compound  system  method  remark  result
Zr(OEt)4 adsorbed on α-cristobalite SiO2(101) with 4.9 single silanols per nm²  coverage 0.61 per nm², intact  r2SCAN+rVV10  -  d<sub>min</sub>(Zr_ads-O_surf) 2.43 Å; length of the shortest O-H···O H-bond, measured from the surface H atom to the acceptor 1.61 Å; largest change in d(Zr–O) from the free to the adsorbed molecule 0.121 Å; largest change in d(C–O) from the free to the adsorbed molecule 0.033 Å
ZrCl<sub>4</sub> adsorbed on TiN(111) whose next N layer is made up entirely of O, with one H per three O, attached to O  coverage 1.08 per nm², intact  r2SCAN+rVV10  an idealized termination  d<sub>min</sub>(Zr_ads-O_surf) 2.04 Å; min. d(H···Cl), H-bond with surface O-H as the donor 2.06 Å; largest change in d(Zr–Cl) from the free to the adsorbed molecule 0.125 Å
Zr(NMe2)4 adsorbed on W(110), with half a layer of O in threefold hollows (2×1)  coverage 0.88 per nm², intact  vdW-DF2  partly dissociated, with a bond stretched by over 18%  d<sub>min</sub>(Zr_ads-O_surf) 2.29 Å
Zr(NMe2)4 adsorbed on Mo(110), with half a layer of O in threefold hollows (2×1)  coverage 0.89 per nm², intact  rev-vdW-DF2  partly dissociated, with a bond stretched by over 18%  d<sub>min</sub>(Zr_ads-O_surf) 2.21 Å
ZrCl<sub>4</sub> on Ir(111) with one fcc-hollow O per four surface Ir atoms in a (2×2) arrangement  coverage 0.98 per nm², intact  vdW-DF2  -  d<sub>min</sub>(Zr_ads-O_surf) 2.16 Å
ZrCl<sub>4</sub> adsorbed on the amorphous InGaZnO<sub>4</sub> surface carrying 6.9 OH per square nanometre  coverage 0.86 per nm², intact  r2SCAN+rVV10  one small patch, and a learned potential made the glass; the surface is metastable, as it has a lower form; a bond of the surface opens  d<sub>min</sub>(Zr_ads-O_surf) 2.00 Å; min. d(H···Cl), H-bond with surface O-H as the donor 2.02 Å; largest change in d(Zr–Cl) from the free to the adsorbed molecule 0.264 Å
ZrCl<sub>4</sub> adsorbed at the a-Al<sub>2</sub>O<sub>3</sub> surface with an F density of 7.2 per nm²  coverage 0.90 per nm², intact  r2SCAN+rVV10  one small patch, and a learned potential made the glass; the surface is metastable, as it has a lower form; a bond of the surface opens  d<sub>min</sub>(Zr_ads-O_surf) 2.50 Å; d<sub>min</sub>(Cl_ads-Al_surf) 2.29 Å; d<sub>min</sub>(Zr_ads-F_surf) 2.14 Å; largest change in d(Zr–Cl) from the free to the adsorbed molecule 0.248 Å